First-principles data

With WC, we obtain for YNiAl4Sn2 [R-3m] a D(E) averaged from about 0.2 eV below to about 0.2 eV above E_F of 0.223 states/eV per atom.